First-principles data

## AlCu2GaO4 (space group P-3m1), (11-20) slab, d_slab = 5.9 Å
r2SCAN+D3(BJ)-ATM results
CBM depth below vacuum: 3.47 eV

## InN3Sc2 (space group P-3m1), (10-10) slab, d_slab = 8.4 Å
HSE06 hybrid DFT results
CBM depth below vacuum: 3.22 eV

## CdN2Si (space group R3m), (11-20) slab, d_slab = 9.4 Å
SCAN results
CBM depth below vacuum: 4.58 eV

## ordered Ga0.25In0.75As (space group R3m), (11-20) slab, d_slab = 10.8 Å
DFT (PBE) results
CBM depth below vacuum: 4.24 eV

## GeSe6Sn2 (space group R-3), 2D form, 3 monolayers
HSE06 hybrid DFT results
CBM depth below vacuum: 5.33 eV

## ordered Cs0.5Li0.5Br (space group P4/nmm), (100) slab, d_slab = 7.8 Å
PBE+D3 results
CBM depth below vacuum: 1.84 eV

## 1T-tin disulfide, 2D form, 1 monolayer
DFT-LDA results
CBM depth below vacuum: 5.50 eV
experiment: SnS2 (P-3m1): electron affinity = 4.16 eV (single crystal, 300 K, slight surface contamination, possible band bending, XPS and IPES)

## SiSeS, sheet
DFT (PBEsol) results
CBM depth below vacuum: 3.30 eV

## BiI6Sb (space group R3), 2D form, 1 monolayer
PBE+D3(BJ) results
CBM depth below vacuum: 3.89 eV

## ordered Cd0.5Zn0.5S (space group R3m), (11-20) slab, d_slab = 9.9 Å
DFT (PBE) results
CBM depth below vacuum: 4.04 eV

## ordered Mg0.5Zn0.5O (space group C2/m), (010) slab, d_slab = 7.5 Å
DFT (PBE) results
CBM depth below vacuum: 4.01 eV

## 1T-hafnium disulfide, 2D form, 1 monolayer
DFT-LDA results
CBM depth below vacuum: 5.40 eV

## diamond-cubic germanium, (110) slab, hydrogen-terminated film, 6.1 Å thick
DFT (PBE) results
CBM depth below vacuum: 3.56 eV

## molybdenum ditelluride, As_{Te} center in a sheet, 12.5% As doping
HSE06 hybrid DFT results
remark: doubtful
CBM depth below vacuum: 4.96 eV

## PtS (space group P42/mmc), (101) surface, 12.1 Å film
r2SCAN meta-GGA results
CBM depth below vacuum: 4.91 eV

## orthorhombic tantalum(V) nitride, (001) slab, d_slab = 10.2 Å
DFT (PBEsol) results
CBM depth below vacuum: 3.59 eV

## rock-salt YN (space group Fm-3m), (001) surface, 14.7 Å film
HSE06@PBE results
CBM depth below vacuum: 2.64 eV

## orthorhombic tridymite (silica) (space group C2221), (110) slab, d_slab = 13.2 Å
PBEsol+D3 results
CBM depth below vacuum: 4.53 eV
experiment: SiO2 (phase not stated): electron affinity = 0.9 eV

## cadmium stannate, (010)-cut slab, roughly 10 angstroms thick
DFT (PBEsol) results
CBM depth below vacuum: 5.27 eV

## GdFeO3-type barium zirconium sulfide, (100) slab, d_slab = 7.1 Å
DFT (PBEsol) results
CBM depth below vacuum: 4.48 eV

## ClGaTe (space group Pnnm), 2D form, 2 monolayers
DFT-LDA results
CBM depth below vacuum: 4.27 eV

## AlAs3Ga2 (space group I-4m2), (100) slab, d_slab = 10.2 Å
DFT (PBE) results
CBM depth below vacuum: 4.22 eV

## ZrSSe (space group P63mc), sheet, 2 layers
r2SCAN meta-GGA results
remark: doubtful
CBM depth below vacuum: 5.66 eV

## As2BaZn2, (101)-cut slab, around 12 Å in thickness, indices relative to the ordered structure's axes, outermost As exchanged for P
DFT (PBEsol) results
CBM depth below vacuum: 3.99 eV